{"compound": "process HOCl + Ge(OH)(GeH₃)₃ → HCl + Ge(OH)(GeH₃)₂(OGeH₃) in the aqueous phase", "system": "purely implicit solvation in pure water, undissociated molecules at 1 M", "method": "LC-ωPBE-D3(BJ)/SMD//B3LYP-D4", "remark": "checked against only a few measurements", "reaction free energy at 25 °C [kJ mol⁻¹]": -280.7}
{"compound": "amorphous SiO₂ film surface carrying 4.1 fluorine atoms per nm²", "system": "ligand transfer F* + AlCl2(CH3) → Cl* + AlFCl(CH3), which hands Cl to a top Si atom (originally bonded to 3 O and 1 F), A = 1.45 nm² per surface cell", "method": "rev-vdW-DF2//r²SCAN+rVV10", "remark": "r2SCAN+rVV10 missed its lab check on barriers; a higher saddle may lie on the way; one patch of a glass that a learned potential made; the surface is metastable, as it has a lower form", "E(TS) − E(adsorbed state) [eV]": 0.95, "saddle-point energy relative to the separated reactants [eV]": 0.26, "backward barrier from the adsorbed product state [eV]": 0.78, "effective activation energy Ea,eff (largest uphill climb from any state to a later one, desorption included) [eV]": 0.95}